At the B2GP-PLYP-D3(BJ)//ωB97X-D3(BJ) level, the reaction MnO3Cl(g) + e⁻ → MnO2Cl(g) + O⁻(g) (remark: not checked against measurements; the double hybrid and the other functionals disagree; a ground state's spin is unsure; spin-contaminated) shows a thermochemical threshold E_th(0 K) of 5.17 eV.
At the r2SCAN+rVV10 level, one adsorbed Ir atom at a B-type step (triangular microfacet) of Ir(111) with an alternating Ir–Mn step edge (remark: the adatom is metastable, as it's lower once it enters or rearranges the surface; the added element's arrangement is assumed) shows an energy change on moving from the terrace to the foot of the step of -1.042 eV.